DFT results

r2SCAN ΔSCF on r2SCAN+rVV10 geometries run on bare W(110), surface W atom (bonded to 10 W, and to S of the adsorbate; 0.1 Å above the adsorbate-free surface's top heavy atom; one of 2 alike) beside intact adsorbed MeSH, coverage 0.88 per nm² (remark: its lab check passed, but had no case like this; at best metastable, as a reacted form is lower) finished: core-level W 4f7/2 binding energy (from the Fermi level, calibrated to one measured line) = 31.20 eV, core-level W 4f7/2 binding-energy shift (relative to the substrate's own line) = -0.20 eV, initial-state part of the W 4f7/2 shift (relative to the substrate's own line) = -0.05 eV, final-state (screening) part of the W 4f7/2 shift (relative to the substrate's own line) = -0.15 eV
LAK on r2SCAN geometries run on amorphous ternary oxide containing gallium and zinc in a mole ratio of 5 to 1, Ga atom (bonded to 4 O at 1.82 to 1.89 Å), defect-free quenched configuration #1 (remark: such values missed their lab check; a learned potential made the glass) finished: quadrupole coupling C_Q of ⁷¹Ga = -16.6 MHz
DFT-r2SCAN run on InGaZnO4 (amorphous), O atom (bonded to 2 In, 1 Ga and 1 Zn; 3.91 Å from the defect) at an O vacancy holding one H (charge -1; as H on metal; the missing O was bonded to 1 In, 1 Ga and 1 Zn; nearest metals In at 1.8 Å, Zn at 1.9 Å, Ga at 2.1 Å, In at 2.7 Å and In at 3.5 Å) (remark: such values missed their lab check; a learned potential made the glass; it may ionize in a larger cell; metals trap two of the electrons, and in HSE06 such forms are almost never as stable as charge +1) finished: quadrupole coupling C_Q of ¹⁷O = -2.22 MHz, field-gradient asymmetry η = 0.39
PBEsol ΔSCF on r2SCAN+rVV10 geometries run on gaseous tetrakis(dimethylamido)molybdenum (Mo(NMe2)4), C atom (bonded to 3 H and N; one of 8 alike), isolated molecular species (remark: its lab check passed, but lacked some of these elements) finished: core-level C 1s binding energy (from the vacuum level, calibrated to one measured line) = 290.54 eV, core-level C 1s binding-energy shift (relative to C bonded to 4 H in gaseous CH4) = -0.30 eV